Computed values

## FrK4Br5 (Immm)
PET-MAD-S 1.6+D3(BJ) (machine-learned potential) results
V/N: 38.6 Å³ per atom

## barium disulfide (I4/mcm)
PBEsol results
lowest zone-centre optic mode frequency (negative when imaginary): -41.89 cm⁻¹